{"formula": "monoclinic hafnium dioxide", "sg": "No. 14", "case": "complex of interstitial copper and a calcium dopant on a hafnium site (Cuᵢ–Ca(Hf)), global-minimum configuration found for each charge state", "xc": "HSE06 hybrid DFT", "remark": "not checked against measurements", "(+/0) thermodynamic transition level above the valence band edge [eV]": 1.09, "pressure derivative of the (+1/0) level position above the valence-band maximum [meV/GPa]": -1, "∂(E_CBM − ε(+1/0))/∂P [meV/GPa]": 1}
{"formula": "β-Ga2O3", "sg": "C2/m", "case": "Ca on Ga's site next to a vacancy of O, on the Ga site with 6 O neighbours at a mean 2.00 Å and the O site with 3 Ga neighbours at a mean 1.87 Å, net spin 1 μB at charge 0 and 0 μB at charge -1, in a metastable form at charge 0", "xc": "HSE06 hybrid DFT", "remark": "one charge is never the lowest (negative U)", "acceptor ionization energy (0/-) [eV]": 2.22, "(0/-) thermodynamic transition level below the conduction band edge [eV]": 1.99}
{"formula": "tausonite (strontium titanium oxide)", "case": "aluminum dopant on a titanium site (Al(Ti))", "xc": "HSE06 hybrid DFT", "remark": "the host's gap is unsure; not checked against measurements", "(+/-) thermodynamic transition level above the valence band edge [eV]": 0.62, "(+/-) thermodynamic transition level below the conduction band edge [eV]": 2.71}
{"formula": "rutile MgF2", "sg": "P42/mnm", "case": "interstitial Ni", "xc": "G₀W₀@r2SCAN + r2SCAN relaxation energies", "remark": "a lower state may be missing; less sure for a partly filled d or f shell; a charge may not be stable; the host's gap may be too narrow; not converged with the cell's size; not checked against measurements", "(-/2-) thermodynamic transition level above the valence band edge [eV]": 12.08}
{"formula": "zinc blende GeSi", "case": "sodium dopant on a germanium site (Na(Ge))", "xc": "HSE06 hybrid DFT", "remark": "not converged with the cell's size; a charge may not be stable", "acceptor ionization energy (0/-) [eV]": 0.55, "(0/-) thermodynamic transition level below the conduction band edge [eV]": 0.54}
{"formula": "rhombohedral bismuth(III) telluride", "sg": "No. 166", "case": "silicon dopant on a tellurium site (Si(Te)), Wyckoff position 6c, coordinated by 3 Bi and 2 Te at 3.36 Å on average", "xc": "r2SCAN+rVV10 with HSE06 band edges", "remark": "spin-orbit coupling matters here, and is left out; a charge may not be stable; this method missed its lab check", "(4+/0) thermodynamic transition level above the valence band edge [eV]": 0.27, "(4+/0) thermodynamic transition level below the conduction band edge [eV]": 0.57}
{"formula": "θ-Al2O3", "sg": "C2/m", "case": "Hf on Al's site, on the Al site with 6 O neighbours at a mean 1.93 Å, net spin 1 μB at charge 0 and 0 μB at charge -1", "xc": "HSE06 hybrid DFT", "acceptor ionization energy (0/-) [eV]": 5.82, "(0/-) thermodynamic transition level below the conduction band edge [eV]": 0.76}
{"formula": "zinc-blende InP", "sg": "F-43m", "case": "Bi on In's site, in its lowest form at each charge", "xc": "DD-r2SCAN", "(+/0) thermodynamic transition level above the valence band edge [eV]": 0.77, "pressure derivative of the (+1/0) level position above the valence-band maximum [meV/GPa]": 13, "∂(E_CBM − ε(+1/0))/∂P [meV/GPa]": 75}
{"formula": "Al₂SbAs", "sg": "No. 115", "case": "silicon dopant on an aluminum site (Si(Al)), ordered alloy", "xc": "DD-RSH-CAM + a hydrogenic model with r2SCAN's band mass", "remark": "spin-orbit coupling matters here, and is left out; this method missed its lab check", "(+/0) thermodynamic transition level above the valence band edge [eV]": 1.40, "donor ionization energy (+/0) [eV]": 0.02}
{"formula": "cubic diamond (carbon)", "case": "substitutional palladium dopant (Pd(C)), global-minimum configuration found for each charge state", "xc": "DD-r2SCAN", "remark": "the spin is unsure", "acceptor ionization energy (0/-) [eV]": 3.60, "pressure derivative of the (0/-1) level position above the valence-band maximum [meV/GPa]": 5, "∂(E_CBM − ε(0/-1))/∂P [meV/GPa]": 1}
{"formula": "wurtzite AlN", "sg": "P63mc", "case": "Ca on Al's site next to Hf on Al's site, in its lowest form at each charge", "xc": "DD-r2SCAN", "remark": "its two charges lie on unlike sites or axes; not checked against measurements", "(+/0) thermodynamic transition level above the valence band edge [eV]": 1.16, "pressure derivative of the (+1/0) level position above the valence-band maximum [meV/GPa]": 2, "∂(E_CBM − ε(+1/0))/∂P [meV/GPa]": 42}
{"formula": "cubic scandium(III) oxide", "case": "silicon dopant on an oxygen site (Si(O))", "xc": "DD-RSH-CAM", "remark": "a charge may not be stable; the host's gap may be too wide", "acceptor ionization energy (0/-) [eV]": 5.85, "(0/-) thermodynamic transition level below the conduction band edge [eV]": 1.43, "(-/2-) thermodynamic transition level above the valence band edge [eV]": 5.87, "(-/2-) thermodynamic transition level below the conduction band edge [eV]": 1.41}